Computed values

r2SCAN meta-GGA gives a Sn_Hf center in monoclinic hafnium dioxide (net spin moment: 0 μB for charge 0, 1 μB for charge -1) (remark: one charge is never the lowest (negative U); the host also self-traps holes; such barriers missed their lab check, and real ones can be far lower) a classical capture barrier from the configuration-coordinate curves (hole capture at charge -1) of 1.76 eV.